Simulation summary

According to r²SCAN, orthorhombic CsCdScSe3 (Cmcm) has a formation energy per atom of -1.47 eV atom⁻¹.
According to r²SCAN, hexagonal Ti3Tc3BP2 (P-62m) has a mass per unit volume of 7.28 g/cm^3, a decomposition energy ΔEd (compound minus competing phases) of -98 meV per atom, a cohesive energy of 6.17 eV atom⁻¹ and a total DOS at the Fermi energy of 0.12 per eV per atom.